DFT results

r²SCAN+rVV10 on rev-vdW-DF2 geometries run on bare monoclinic ZrO2(-111), ordered monolayer of the sulfonic acid C8H18O3S (R-SO3H → RSO3* + H*, R = octyl, H* on a surface anion), 2.25 molecules per nm², 1 per cell (remark: not checked against measurements) finished: reaction energy per molecule (from the uncoated surface and the gas, negative if favourable) = -3.84 eV
scalar-relativistic r²SCAN run on neutral Se atom interacting with a neutral In atom in vacuum, lowest electronic state found, relative to the separate atoms (remark: not checked against measurements; the basis may hold a barely bound electron too tightly) finished: interaction energy (0.4 Å apart) = 4800.7 eV
r²SCAN+rVV10 run on h-BN (space group P63/mmc), Pb(B) finished: distance from the Pb atom to its nearest neighbour, N (charge +1) = 2.02 Å, displacement of the Pb atom from the lattice site (charge +1) = 1.21 Å, distance from the Pb atom to its nearest neighbour, N (charge 0) = 2.16 Å, displacement of the Pb atom from the lattice site (charge 0) = 1.20 Å, distance from the Pb atom to its nearest neighbour, N (charge -1) = 2.15 Å, displacement of the Pb atom from the lattice site (charge -1) = 1.07 Å
ωB97M-V/SMD//B3LYP-D4 run on the aqueous cleavage of the Zr-O bond of Zr(OH)3-OZr(OH)3 (a cluster model of ZrO2) by H2PO4⁻, 3 further explicit waters, etchant at 1 mol/L, a path on which the metal first binds the new group (remark: this method missed its lab check; the metal has fewer neighbors than in many solids, so may react far more easily than its film; the metal may hold too few waters; ωB97M-V's barriers on metals are below measured ones; forms with a further bridge, which can be much lower, were left out) finished: gas-phase electronic part of the Gibbs energy barrier at 25 °C = 28.5 kJ/mol, continuum solvation part of the Gibbs energy barrier at 25 °C = 21.9 kJ/mol, zero-point part of the Gibbs energy barrier at 25 °C = 0.6 kJ/mol, thermal enthalpy part of the Gibbs energy barrier at 25 °C = -2.9 kJ/mol, entropic (-TΔS) part of the Gibbs energy barrier at 25 °C = 5.9 kJ/mol
transition-state theory on r²SCAN+rVV10 run on W(110) (clean surface), (cyclopentadienyl)tris(dimethylamido)hafnium adsorbed on a full inhibitor layer of C6H6 (bound by C6H6 → C6H5* + ½ H2; 2.7 per nm²), 1.48 nm² cell, gas at 10 Pa (remark: not checked against measurements; with estimated vibrations) finished: log10 of the equilibrium fractional coverage by the intact molecule, ignoring reactions (250 °C) = -7.3
HSE06 on r²SCAN geometries run on amorphous multicomponent oxide with In, Ga and Zn cations in a mole ratio of 2:1:1, O atom (bonded to 2 In and 1 Ga; 3.27 Å from the defect) at interstitial H (charge -1; as a hydroxyl; nearest metals Ga at 2.4 Å, Zn at 2.5 Å, In at 2.6 Å, Zn at 2.7 Å and Ga at 3.1 Å) (remark: such values missed their lab check; a learned potential made the glass; metals trap two of the electrons, and in HSE06 such forms are almost never as stable as charge +1; includes a lasting rearrangement of the glass) finished: quadrupole coupling C_Q of ¹⁷O = 4.86 MHz
hybrid DFT (HSE06) run on sapphire (alumina), bismuth at the aluminum position, global-minimum configuration found for each charge state (remark: not checked against measurements) finished: transition level above valence band (+1/0) = 2.79 eV, pressure coefficient of the transition level's height above the valence band (+1/0) = 13 meV/GPa, pressure coefficient of the transition level's depth below the conduction band (+1/0) = 38 meV/GPa
r²SCAN+rVV10//rev-vdW-DF2 run on POF3/Mo(110) (remark: the same calculation in rev-vdW-DF2 missed its lab check on binding energies) finished: harmonic free energy of adsorption at 10 Pa (200 °C) = -0.69 eV, harmonic free energy of adsorption at 10 Pa (300 °C) = -0.44 eV, harmonic free energy of adsorption at 10 Pa (400 °C) = -0.20 eV
ωB97M-V/C-PCM//B3LYP-D4 run on the aqueous cleavage of the In-N bond of In(OH)F(H2O)-NHIn(OH)2(H2O) (a cluster model of InN) by HF with H3O⁺, 3 further explicit waters, etchant at 1 mol/L, its parts already together, a path on which the metal first binds the new group (remark: this method missed its lab check; includes the metal's uptake of water; the metal may hold too few waters; forms with a further bridge, which can be much lower, were left out) finished: Gibbs energy of the reactant complex relative to the separated reactants (25 °C) = -115.8 kJ/mol, Gibbs energy of the first transition state relative to the separated reactants (In-F forms, 25 °C) = -106.2 kJ/mol, Gibbs energy of the intermediate relative to the separated reactants (with the bond whole and a new group other than water on the metal, 25 °C) = -154.5 kJ/mol, Gibbs energy of the second transition state relative to the separated reactants (In-N breaks and H transfer, 25 °C) = -68.6 kJ/mol, Gibbs energy of the product complex relative to the separated reactants (25 °C) = -157.1 kJ/mol
ωB97M-V/SMD//B3LYP-D4 with no outer waters run on aqueous equilibrium [FeCl3(H2O)2]⁻ + Cl⁻ ⇌ [FeCl4]²⁻ + 2 H2O (remark: this method missed its lab check; the method's mean absolute error on like measurements is 8.1 log units) finished: log10 of the binding constant at 25 °C = 5.2, standard Gibbs energy of reaction at 25 °C = -29.6 kJ/mol
ωB97M-V//PBE0-D3(BJ) run on gas-phase reaction AlH3(NHMe2) → AlH3 + HNMe2 (remark: this method missed its lab check) finished: bond dissociation enthalpy at 298 K = 134.3 kJ/mol, Gibbs energy of reaction at 298 K and 1 bar = 91 kJ/mol, Gibbs energy of reaction at 500 K and 1 bar = 62 kJ/mol, Gibbs energy of reaction at 700 K and 1 bar = 33 kJ/mol
PBE0-D3(BJ)//ωB97X-D3(BJ) run on ion-pair production in the gas phase (e + NbO(NH2)2 → NbO(NH2)⁺ + NH2⁻ + e) (remark: not checked against measurements) finished: thermochemical threshold energy at 0 K = 10.75 eV
r²SCAN + transition-state theory with a kT/h prefactor run on an O vacancy near the interface of HfO2/SiO2 on Si(001), 0.3 Å into the Si from interface 1, the upper (001) face of Si against SiO2, total charge +1, reaction: Si-H-Si → Si-Si + H on a nearby anion (remark: one path at one site in one model; the products have a lower arrangement; not checked against measurements) finished: log10 of the zero-point-corrected reverse rate per second (at 125 °C) = -2.1, log10 of the zero-point-corrected reverse rate per second (at 400 °C) = 4.3
RPBE run on Cu, Fe(Cu) (remark: the same calculation in PBEsol missed its lab check) finished: relaxation volume = 0.6 Å³, slope of the formation energy with tensile biaxial strain in the (111) plane = -6 meV/%, slope of the formation energy with tensile strain under uniaxial stress along [100] = -1 meV/%
r²SCAN+rVV10 run on Q³ α-cristobalite SiO2(101) surface (4.9 SiOH nm⁻²), band of the rock of CH3 bonded to In (mixed with the motion of the slab's own bonds; 4 modes per cell) at the reacting site after the step O-H* + InMe3 → O-InMe2* + CH4, 1.6 nm² cell (remark: not checked against measurements; the product may have lower forms; less sure, as it couples to atoms that were held) finished: infrared intensity (per cell, field normal to the surface) = 67 km/mol
r²SCAN+rVV10 run on AlMe2Cl adsorbed on bare CoSi2(111), ending in a Si-Co-Si trilayer, coverage 0.91 per nm², intact (remark: at best metastable, as a reacted form is lower in r2SCAN+rVV10) finished: shortest bond from adsorbate Al to surface Co = 2.56 Å, shortest bond from adsorbate Cl to surface Si = 2.21 Å, largest change in Al-Cl bond length on adsorption = 0.324 Å, largest change in Al-C bond length on adsorption = 0.041 Å
r²SCAN+rVV10 run on monoclinic HfO2, space group P21/c, clamped to the polar phase's (101) plane at -3% biaxial strain, in its own lowest orientation (remark: the monoclinic phase is strongly distorted) finished: monoclinic angle = 97.2 degrees, volume per cation site = 34.25 Å³, mean in-plane stress (positive if tensile) = -3.8 GPa
r²SCAN+rVV10 run on clean NiAl(110) surface, surface Al atom (bonded to 6 Ni and 4 Al, and to B of the adsorbate; level with the adsorbate-free surface's top heavy atom; one of 2 alike) beside reacted B2H6 (split into B2H5 (on Al and Ni) and H (on Ni)), coverage 1.08 per nm² (remark: other products may be lower) finished: shortest bond length Al-Ni = 2.42 Å, longest bond length Al-Ni = 2.57 Å, shortest bond length Al-Al = 2.85 Å, longest bond length Al-Al = 2.95 Å, bond length Al-B (to the adsorbate) = 2.29 Å
r²SCAN+rVV10//rev-vdW-DF2 run on AlHCp adsorbed on Al/Rh-terminated RhAl(110) (remark: the same calculation in rev-vdW-DF2 missed its lab check; some starts fell apart, so it may be short-lived) finished: formation energy (against Al(s), CH4(g) and H2(g)) = 4.21 eV
LAK on r²SCAN geometries run on amorphous multicomponent oxide with In, Ga and Zn cations in a mole ratio of 5:1:6, O atom (bonded to 1 In and 3 Zn; 3.08 Å from the defect) at an O vacancy (charge 0; the missing O was bonded to 4 In; nearest metals In at 1.5 Å, In at 2.1 Å, In at 2.2 Å, In at 2.6 Å and Zn at 3.7 Å) (remark: such values missed their lab check; a learned potential made the glass) finished: quadrupole coupling C_Q of ¹⁷O = -2.08 MHz
r²SCAN-D4//ωB97X-D3(BJ) run on gaseous GeH3Me, name: methylgermane (remark: not checked against measurements) finished: vertical ionization energy = 11.06 eV, adiabatic ionization energy (the cation is in loosely held pieces) = 9.63 eV
LC-ωPBE-D3(BJ)/SMD//B3LYP-D4 with no outer waters run on reaction [WO(O2)2(OH)2]²⁻ + H2O2 ⇌ [WO(O2)3]²⁻ + 2 H2O in aqueous solution, ligand, in any protonation state: peroxide (remark: not checked against measurements, and ωB97M-V/SMD's mean absolute error on binding constants is 8.1 log units) finished: log10 of the equilibrium constant at 25 °C = 4.9
ωB97X-D3(BJ) run on gaseous Sr(C5Me5)⁻, singlet, anion of: (pentamethylcyclopentadienyl)strontium finished: Sr-C distance (center to ligand) = 2.826 Å
hybrid DFT (HSE06) run on 4H-SiC, C(Si)-V(Si) associate, 4H polytype, charge -1, spin 3/2, on the hexagonal site of Si and the quasi-cubic site of Si, about Cs symmetry, nucleus: Si with 4 C at 1.87 to 1.92 Å, 1.88 Å from the atom with the most spin, mean of 2 alike (remark: the isotropic part lacks core polarization) finished: principal ²⁹Si hyperfine value (smallest in size) = 11.9 MHz, principal ²⁹Si hyperfine value (middle in size) = 12.1 MHz, principal ²⁹Si hyperfine value (largest in size) = 12.9 MHz